Simulation summary

Task: estimate the r²SCAN result for U2AsN2 in P-3m1, #164.
Answer: mean atomic volume 17 Å³ per atom

Q: What does r²SCAN give for Th3Bi2N2 in C2/m, #12?
A: The mean atomic volume is 26 Å³ per atom.

Task: estimate the r²SCAN result for Li3MnNb4O12 in P1, #1.
Answer: mean atomic volume 11 Å³ per atom

Task: estimate the r2SCAN+rVV10 result for Cs2SnBi2 in Ibam, #72.
Answer: mean atomic volume 49 Å³ per atom

Q: What does r2SCAN+rVV10 give for MgCd2ZnTe4 in I-4, #82?
A: The mean atomic volume is 33 Å³ per atom.

Task: estimate the r²SCAN result for Mn5As4 in Cmc21, #36.
Answer: mean atomic volume 17 Å³ per atom

Q: What does rev-vdW-DF2 give for germanium diselenide in Ibam, #72?
A: The mean atomic volume is 29 Å³ per atom.

Q: What does HSE06 give for NaTe in Pbcn, #60?
A: The mean atomic volume is 30 Å³ per atom.